| Formula | Symmetry | Case | Method | Remark | Result | measured |
|---|---|---|---|---|---|---|
| Pd6SiGe2 | #174 | - | PET-OMat-S (machine-learned potential) | - | volume 15.1 A^3/atom | - |
| Sr2TiSnO6 | #87 | - | MACE-MPA-0 (machine-learned potential) | - | volume 12.9 A^3/atom | - |
| Co2IrAl3 | #164 | - | GGA-PBE | - | E_f -0.68 eV/atom | - |
| BaZn2Ga2 | #129 | (1 0 0) surface, film thickness 9.0 Å | PET-OMat-S (machine-learned potential) | - | specific surface energy 0.62 J/m^2 | - |
| rock-salt AgCl | #225 | Cd(Ag), 1/16 substitution | TPSS | doubtful: it includes the strain energy of another functional's geometry | substitution energy E_sub -0.14 eV | - |
| Ga2PAs | #12 | (0 0 1) surface, film thickness 6.7 Å | HSE06@PBE | - | calculated minimum direct band gap 1.242 eV | GaP0.5As0.5 (alloy, F-43m): smallest direct gap = 2.04 eV (polycrystal, 1e+17 carriers per cm³, 300 K, electroreflectance) |
| GeC | #156 | V(C)^0 (site 3 of 5), 30-atom simulation cell, C-rich chemical potentials | GGA-PBEsol | - | defect formation enthalpy ΔHf 2.54 eV | - |
| SnZnS2 | - | In(Sn) in a sheet, doped with 11.1% indium | GGA-PBE | - | vertical height h between the lowest and highest atoms 4.921 Å; mean distance between the dopant and its 3 nearest neighbours 2.606 Å; per-atom area change ΔA/A0 0.008 % | - |